At the rev-vdW-DF2 level, Ir(111) slab with adsorbed atomic Cl shows a shortest bond from adsorbate Cl to surface Ir of 2.49 Å.
According to vdW-DF2, SiCl4 on unpassivated IrO2(110) (coverage 0.83 per nm², intact) (remark: the thin slab distorts; at best metastable, as a reacted form is lower in r2SCAN+rVV10) has a shortest bond from adsorbate Cl to surface Ir of 2.63 Å.